Calculations on Pb2STe [P4/mmm] with PBE+U (remark: doubtful: the gap is so narrow that the bands may be crossed or inverted) yield a calculated minimum direct energy gap of 0.136 eV. Calculations on ordered SnSe$_{1.25}$S$_{0.75}$ [Cm] (under biaxial strain of +2% in the (010) plane, other dimensions fixed) with LAK (remark: doubtful) yield a harmonic mean of the directional hole effective masses of 0.737 m0. With HSE03, we obtain for ordered Ge$_{0.25}$Si$_{0.75}$ [P2$_1$/m] a calculated minimum direct energy gap of 0.720 eV. Calculations on YAuAs$_2$ [P4/nmm] with revTPSS yield a density of electronic states g(E) within roughly 0.2 eV on either side of the Fermi level of 0.293 states/eV per atom.